Cu2AgSn3Sb3 in R3 was studied in LDA (remark: doubtful: it includes the strain energy of another functional's geometry), where its ΔH_mix relative to CuSnSb (P3m1) and AgSnSb (P3m1) equals 1.367 meV atom⁻¹.
Within HSE06, CuAg2Sn3Sb3 (copper silver tin antimonide) in R3 (remark: doubtful: it includes the strain energy of another functional's geometry) is found to have a ΔH_mix relative to CuSnSb (P3m1) and AgSnSb (P3m1) of 18.6 meV atom⁻¹.